compound & symmetry & theory & theoretical bandgap energy [eV] \\
\hline
rhombohedral K$_2$Ga$_2$S$_3$Se & No. 160 & rev-vdW-DF2 & 0.0 \\